Task: estimate the vdW-DF-C09 result for MoW3Ir2Cu2 intermetallic (C222, orthorhombic) (remark: doubtful: it includes the strain energy of another functional's geometry).
Answer: energy of mixing from W2IrCu and Mo2IrCu in the I4/mmm structure -3.760 meV/atom

Q: What does DFT (LDA) give for MoWIrCu intermetallic (F222, orthorhombic) (remark: doubtful: it includes the strain energy of another functional's geometry)?
A: The energy of mixing from W2IrCu and Mo2IrCu in the I4/mmm structure is -4.721 meV/atom.